At the r2SCAN, from the optical spectrum level, Al4CoGe2Nd2 in I4/mmm shows a Drude plasma frequency of 3.09 eV. According to time-dependent r2SCAN, Cu2Sn2Y in P4/nmm has a main EELS peak energy (TDDFT) of 14.5 eV. According to r2SCAN, Nd2Cu2Hg in P4/mbm (remark: 4f moments left out) has a total magnetic moment per atom of 0.0 μB/atom. At the r2SCAN+rVV10 level, the (010) surface of AgAlTeS in Cc shows a surface energy of 0.5 J/m2. According to isotropic Eliashberg theory in r2SCAN, Nd2Zn15Ge2 in R-3m has an isotropic Eliashberg Tc (r2SCAN, SOC-corrected where applicable) of 0.3 K. According to HSE06 with spin-orbit coupling where it matters, at 300 K, GeIn2Te in I-42d has an electron density-of-states effective mass (HSE06) of 0.02 mₑ. According to r2SCAN, a (10-10)-oriented surface of MgNiTe2 in P-3m1 has a surface energy of 0.5 J/m2. At the r2SCAN level, MgTb2 in I4/mmm shows an energy width of the hyperbolic regime of 0.00 eV, a chroma of 4, a L* of 80, an a* value of -1, a CIELAB yellow-blue coordinate b* of -4 and a smallest principal plasma frequency ħω_p of 2.55 eV. According to r2SCAN, Li3CaGa2 in C2/m has a V/N of 19 Å3/atom. At the r2SCAN level, CuScTe2 in R3m shows a modulus of rigidity of 26 GPa and an elastic modulus of 67 GPa. According to r2SCAN+rVV10, Ba4In2Se5Te2 in P4/mbm has a V/N of 32 Å3/atom. At the r2SCAN level, the (118) surface of Hg4CdSe5 in I-4m2 shows a surface energy of 0.2 J/m2. At the HSE06 with independent particles, at long wavelengths level, ilmenite-type LiNbO3 in R-3 (wavelength: 589) shows a n(0) (HSE06, IPA) of 2.03 and a Δn(ω→0) (IPA on HSE06 bands) of 0.219. When LiNbO3 (R3c) is measured, the refractive index is 2.2 (average index) and the size of the birefringence is 0.09 (single crystal, at 589 nm). According to Boltzmann equation in PET-MAD, on a structure that the potential relaxed and DFT didn't, GaTe5Y5 in C2/m (temperature: 300) (remark: without scattering by electrons; metallic, and in good metals electrons carry most of the heat; the lattice part leaves out scattering by electrons, so may be too high) has an isotropic average of the lattice thermal conductivity κl at 300 K from MLP-based BTE calculations of 3.58 W/m-K, a lattice thermal conductivity (LTC) along the highest-LTC direction, MLFF-based BTE, 300 K of 5.23 W/m-K, a MLIP-BTE phonon thermal conductivity at 300 K, minimised over all directions of 2.65 W/m-K, a ratio of largest to smallest principal lattice thermal conductivity at 300 K from the phonon Boltzmann equation with a machine-learnt potential of 1.97, an isotopically pure mean κL at 300 K (MLIP, BTE) of 3.63 W/m-K and a lattice thermal conductivity along the a axis at 300 K from the Boltzmann transport equation with a machine learning interatomic potential of 2.71 W/m-K. According to phonons at Γ and the response to a field (r2SCAN), AgSbTeO6 in P-31c has an εs (AMSET input) of 8.8 and an effective POP energy of 40 meV. According to HSE06, RbReO4 in I41/a has a theoretical Eg^dir of 5.82 eV.